[r²SCAN molecular dynamics] graphite (0001), one impact of a neutral 56 eV Ar atom, incident along the normal, on a line that passes 0.70 Å from C at the top and 0.72 Å from C at the top, slab at 0 K (remark: one trajectory, not a mean): maximum depth d_max of Ar below the topmost host atom (negative above it) = 2.93 Å, distance of closest approach between the projectile and any C atom = 1.39 Å
[r²SCAN molecular dynamics] initially clean Si(100)-p(2×2) buckled-dimer surface with F at a coverage of 13.5 × 10¹⁴ cm⁻², one impact of a neutral 25 eV Ar atom, incident along the normal, on a line that passes 1.99 Å from F 0.9 Å above the top and 1.23 Å from F 0.2 Å below the top, slab at 0 K (remark: one trajectory, not a mean): maximum depth d_max of Ar below the topmost host atom (negative above it) = 1.36 Å, distance of closest approach between the projectile and any F atom = 1.77 Å, distance of closest approach between the projectile and any Si atom = 1.93 Å, maximum recoil energy of any Si target atom = 1.71 eV, maximum recoil energy of any F target atom = 6.89 eV